Calculated properties

r2SCAN predicts that tetragonal Au5Cu4Pt [P4/mmm] has a bare Drude plasma energy of 7.32 eV, a smallest principal Drude plasma energy ħω_p of 6.93 eV, a localised surface plasmon Q factor (−ε1/ε2) for 633 nm light of 0.96, an opaque-surface solar absorptance α_sol of 25 %, a visible transmittance T_vis at a film thickness of 10 nm of 36 % and a spectral width of the hyperbolic regime of 0.00 eV.

r2SCAN predicts that orthorhombic AlTa5 [Cmmm] has a bare Drude plasma energy of 4.38 eV, a smallest principal Drude plasma energy ħω_p of 3.61 eV, a ħω of the lowest plasmon of 21.18 eV, a localised surface plasmon Q factor (−ε1/ε2) for 633 nm light of 0.06, an opaque-surface solar absorptance α_sol of 39 % and a visible transmittance T_vis at a film thickness of 10 nm of 19 %.

r2SCAN predicts that tetragonal GaAu4Ba2Si3 [P-4m2] has a bare Drude plasma energy of 4.96 eV, a smallest principal Drude plasma energy ħω_p of 4.13 eV, a ħω of the lowest plasmon of 12.16 eV, a localised surface plasmon Q factor (−ε1/ε2) for 633 nm light of 0.28, an opaque-surface solar absorptance α_sol of 40 % and a visible transmittance T_vis at a film thickness of 10 nm of 30 %.

r2SCAN gives trigonal Sn2Rh3 [P-3m1] a bare Drude plasma energy of 4.28 eV, a smallest principal Drude plasma energy ħω_p of 3.38 eV, a ħω of the lowest plasmon of 18.00 eV, an opaque-surface solar absorptance α_sol of 45 %, a visible transmittance T_vis at a film thickness of 10 nm of 26 % and a spectral width of the hyperbolic regime of 0.00 eV.

r2SCAN predicts that orthorhombic Pt3Mg3Sc [Cmmm] has a bare Drude plasma energy of 4.47 eV, a smallest principal Drude plasma energy ħω_p of 3.31 eV, a ħω of the lowest plasmon of 8.94 eV, a localised surface plasmon Q factor (−ε1/ε2) for 633 nm light of 0.66, an opaque-surface solar absorptance α_sol of 35 % and a visible transmittance T_vis at a film thickness of 10 nm of 36 %.

r2SCAN gives AuCdSb [F-43m] a bare Drude plasma energy of 4.72 eV, a ħω of the lowest plasmon of 10.88 eV, an opaque-surface solar absorptance α_sol of 44 %, a visible transmittance T_vis at a film thickness of 10 nm of 17 % and an avg. Im ε_inter for λ from 800 to 2500 nm of 20.

r2SCAN predicts that tetragonal Al2Ni2La [P4/nmm] has a bare Drude plasma energy of 4.04 eV, a smallest principal Drude plasma energy ħω_p of 2.58 eV, a ħω of the lowest plasmon of 13.55 eV, a localised surface plasmon Q factor (−ε1/ε2) for 633 nm light of 0.43, an opaque-surface solar absorptance α_sol of 37 % and a visible transmittance T_vis at a film thickness of 10 nm of 30 %.

r2SCAN gives tetragonal Sn4PtRh3Ca2 [P-4m2] a bare Drude plasma energy of 3.86 eV, a smallest principal Drude plasma energy ħω_p of 3.04 eV, a ħω of the lowest plasmon of 12.39 eV, a localised surface plasmon Q factor (−ε1/ε2) for 633 nm light of 0.63, an opaque-surface solar absorptance α_sol of 37 % and a visible transmittance T_vis at a film thickness of 10 nm of 40 %.

r2SCAN gives monoclinic Zn3Pd4Mg2 [C2/m] a bare Drude plasma energy of 6.63 eV, a smallest principal Drude plasma energy ħω_p of 5.24 eV, a localised surface plasmon Q factor (−ε1/ε2) for 633 nm light of 1.2, an opaque-surface solar absorptance α_sol of 27 %, a visible transmittance T_vis at a film thickness of 10 nm of 40 % and a spectral width of the hyperbolic regime of 0.00 eV.

r2SCAN gives rhombohedral Ga4Cu2NiSr [R-3m] a bare Drude plasma energy of 5.45 eV, a smallest principal Drude plasma energy ħω_p of 1.81 eV, a ħω of the lowest plasmon of 13.36 eV, a localised surface plasmon Q factor (−ε1/ε2) for 633 nm light of 0.31, an opaque-surface solar absorptance α_sol of 38 % and a visible transmittance T_vis at a film thickness of 10 nm of 36 %.

r²SCAN+rVV10 predicts that tetragonal CuLaSb2 [P4/nmm] has a bare Drude plasma energy of 4.68 eV, a smallest principal Drude plasma energy ħω_p of 1.46 eV, a ħω of the lowest plasmon of 14.49 eV, an opaque-surface solar absorptance α_sol of 48 %, a visible transmittance T_vis at a film thickness of 10 nm of 27 % and a spectral width of the hyperbolic regime of 0.42 eV.

r2SCAN gives Y4NiAl12 [Im-3m] a bare Drude plasma energy of 3.25 eV, a ħω of the lowest plasmon of 15.03 eV, a localised surface plasmon Q factor (−ε1/ε2) for 633 nm light of 0.00, an opaque-surface solar absorptance α_sol of 39 %, a visible transmittance T_vis at a film thickness of 10 nm of 17 % and an avg. Im ε_inter for λ from 800 to 2500 nm of 44.

r2SCAN predicts that Pd3CdH [Pm-3m] has a bare Drude plasma energy of 5.38 eV, a localised surface plasmon Q factor (−ε1/ε2) for 633 nm light of 0.05, an opaque-surface solar absorptance α_sol of 42 %, a visible transmittance T_vis at a film thickness of 10 nm of 24 % and an avg. Im ε_inter for λ from 800 to 2500 nm of 19.

r2SCAN predicts that cubic Zn2Sc6ON [Fm-3m] has a bare Drude plasma energy of 2.29 eV, a ħω of the lowest plasmon of 7.41 eV, an onset of interband transitions of 0.34 eV, an opaque-surface solar absorptance α_sol of 52 %, a visible transmittance T_vis at a film thickness of 10 nm of 21 % and an avg. Im ε_inter for λ from 800 to 2500 nm of 15.

r2SCAN predicts that orthorhombic SnAu3Ag2 [Cmmm] has a bare Drude plasma energy of 7.10 eV, a smallest principal Drude plasma energy ħω_p of 6.40 eV, a localised surface plasmon Q factor (−ε1/ε2) for 633 nm light of 1.1, an opaque-surface solar absorptance α_sol of 22 %, a visible transmittance T_vis at a film thickness of 10 nm of 27 % and a spectral width of the hyperbolic regime of 0.00 eV.

r2SCAN gives rhombohedral Mo9Rb2S11 [R-3c] a bare Drude plasma energy of 1.30 eV, a smallest principal Drude plasma energy ħω_p of 1.23 eV, a ħω of the lowest plasmon of 16.11 eV, an opaque-surface solar absorptance α_sol of 66 %, a visible transmittance T_vis at a film thickness of 10 nm of 40 % and a spectral width of the hyperbolic regime of 0.00 eV.